DFT results

Compound & Space group & System & experimental value & Method & Bulk modulus [GPa] \\
\hline
monoclinic LiAuP$_{2}$ & No. 12 & - & - & PBEsol & 46 \\
Zr3VC4 & Cmmm & - & - & PBEsol & 249 \\
tetragonal AlRh$_{2}$NiC & No. 123 & - & - & PBEsol & 243 \\
orthorhombic AgBiS & No. 62 & - & - & PET-OMat-S (machine-learned potential) & 33 \\
GaAl4N2P3 & I-4m2 & - & - & SG4 & 116 \\
AlCuZn2 & P63/mmc & - & - & PET-MAD-S 1.6 (machine-learned potential) & 94 \\
TiCoNiAl & F-43m & - & - & PET-OMat-S (machine-learned potential) & 165 \\
tetragonal hafnium(IV) oxide & - & at 7.5 GPa & HfO2 (PbCl2 type, Pnma) at ambient pressure: bulk modulus = 340 GPa & PBEsol & 246 \\